{"formula": "MnO8P2Ti", "sg": "P21/m", "case": "at 300 K", "xc": "r2SCAN+U", "cubic-to-harmonic force ratio in percent at classical thermal displacements": 13, "four-phonon scattering as a percentage of all scattering of heat-carrying phonons": 8, "Wigner coherence term as a percentage of total κ_L": 7}
{"formula": "As2O3", "sg": "P21", "case": "at 300 K", "xc": "r2SCAN+rVV10", "cubic-to-harmonic force ratio in percent at classical thermal displacements": 15, "four-phonon scattering as a percentage of all scattering of heat-carrying phonons": 33, "Wigner coherence term as a percentage of total κ_L": 19}
{"formula": "O2Sr", "sg": "C2/c", "case": "at 300 K", "xc": "DFT (r2SCAN)", "cubic-to-harmonic force ratio in percent at classical thermal displacements": 24, "four-phonon scattering as a percentage of all scattering of heat-carrying phonons": 23, "Wigner coherence term as a percentage of total κ_L": 4}
{"formula": "CoCrO6W", "sg": "P42nm", "case": "at 600 K", "xc": "r2SCAN+U", "cubic-to-harmonic force ratio in percent at classical thermal displacements": 20, "four-phonon scattering as a percentage of all scattering of heat-carrying phonons": 6, "Wigner coherence term as a percentage of total κ_L": 5}